We ran DFT-LDA on YNi4Ga2Al in R-3m and found that its density of states within about 0.2 eV of the Fermi level is 0.483 states/eV per atom.
When hexagonal WMo2CrN4 in No. 187 is calculated with HSE03+SOC, the density of states within about 0.2 eV of the Fermi level is 0.416 states/eV per atom.
When orthorhombic La3Al3Si(010) in No. 44 (t_film = 4.4 Å) is calculated with DFT-LDA, the density of states within about 0.2 eV of the Fermi level is 0.844 states/eV per atom.
When monoclinic In2Cu2Sn(001) in No. 15 (t_film = 8.6 Å) is calculated with HSE06 hybrid DFT, the density of states within about 0.2 eV of the Fermi level is 0.351 states/eV per atom.
We ran GGA-PBEsol on the (10-10) surface of SrGa5 in P6/mmm (11.8 Å film) (remark: doubtful) and found that its density of states within about 0.2 eV of the Fermi level is 0.600 states/eV per atom.
When the (100) surface of RhCu5 in Cmmm (7.3 Å film) is calculated with r2SCAN meta-GGA (remark: doubtful), the density of states within about 0.2 eV of the Fermi level is 0.565 states/eV per atom.
When trigonal YZr2N3(10-10) in No. 164 (t_film = 14.2 Å) is calculated with GGA-PBEsol, the density of states within about 0.2 eV of the Fermi level is 0.345 states/eV per atom.
We ran GGA-PBEsol on tetragonal K2NiCl4(001) in No. 139 (t_film = 15.0 Å) and found that its density of states within about 0.2 eV of the Fermi level is 0.250 states/eV per atom, its spin polarisation near the Fermi level is 13.32 % and its largest spin moment on one atom is 0.223 μB.
When rhombohedral Ba2Pt2Al in No. 166 is calculated with SCAN+rVV10, the density of states within about 0.2 eV of the Fermi level is 0.659 states/eV per atom.
When rhombohedral NiAgAl3(11-20) in No. 160 (t_film = 8.5 Å) is calculated with HSE06 hybrid DFT, the density of states within about 0.2 eV of the Fermi level is 0.342 states/eV per atom.
We ran GGA-PBEsol on the (11-20) surface of Mg2BiN in R-3m (9.9 Å film) and found that its density of states within about 0.2 eV of the Fermi level is 0.372 states/eV per atom.
We ran r2SCAN meta-GGA on the (110) surface of MoPAs in C2/m (11.8 Å film) and found that its density of states within about 0.2 eV of the Fermi level is 0.454 states/eV per atom.
When hexagonal Sc4ZnC2Bi(11-20) in No. 187 (t_film = 8.4 Å) is calculated with GGA-PBEsol, the density of states within about 0.2 eV of the Fermi level is 0.640 states/eV per atom.
When a (110) film of La8Zn (about 8 Å thick ({100} on the underlying cubic axes), with Ce for the outermost La) is calculated with GGA-PBEsol, the density of states within about 0.2 eV of the Fermi level is 4.941 states/eV per atom, the spin polarisation near the Fermi level is 66.19 % and the largest spin moment on one atom is 1.137 μB.
We ran GGA-PBEsol on tetragonal Ti4AgAl5 in No. 123 and found that its density of states within about 0.2 eV of the Fermi level is 0.744 states/eV per atom, its shear modulus (Hill average) is 61.04 GPa, its Young's modulus (Hill average) is 156.4 GPa, its elastic constant C11 is 207.4 GPa, its elastic constant C12 is 53.44 GPa and its elastic constant C13 is 98.41 GPa.
When tetragonal Ti2VIr3(110) in No. 123 (t_film = 8.0 Å) is calculated with DFT-LDA, the density of states within about 0.2 eV of the Fermi level is 0.991 states/eV per atom.
We ran GGA-PBEsol on monoclinic La2Fe2P2N(110) in No. 12 (t_film = 10.4 Å) and found that its density of states within about 0.2 eV of the Fermi level is 0.701 states/eV per atom.
When the (101) surface of SrLa3Zn2 in P4/mmm (14.5 Å film) is calculated with GGA-PBEsol, the density of states within about 0.2 eV of the Fermi level is 1.345 states/eV per atom.
When cubic PtNiAl2 in No. 225 is calculated with vdW-DF-cx, the density of states within about 0.2 eV of the Fermi level is 0.386 states/eV per atom and the mean Fermi velocity is 7.998 10⁵ m/s.
We ran r2SCAN+SOC on ScZr2Au6 in C2/m and found that its density of states within about 0.2 eV of the Fermi level is 0.373 states/eV per atom.
When monoclinic Ba3Ga2Si4(110) in No. 12 (t_film = 7.9 Å) is calculated with r2SCAN meta-GGA, the density of states within about 0.2 eV of the Fermi level is 0.400 states/eV per atom.
We ran r2SCAN meta-GGA on tetragonal InSn3Se4(110) in No. 123 (t_film = 11.8 Å) (remark: doubtful: the cells may differ in a second way, such as a distortion that only some of them made, so their differences needn't come from the stated change) and found that its density of states within about 0.2 eV of the Fermi level is 0.161 states/eV per atom.
We ran HSEsol on tetragonal Ba2Sc2Sb2P(100) in No. 139 (t_film = 12.3 Å) and found that its density of states within about 0.2 eV of the Fermi level is 0.407 states/eV per atom.
We ran HSE06 hybrid DFT on hexagonal Zr2PtPdGa2(11-20) in No. 187 (t_film = 4.5 Å) and found that its density of states within about 0.2 eV of the Fermi level is 0.723 states/eV per atom.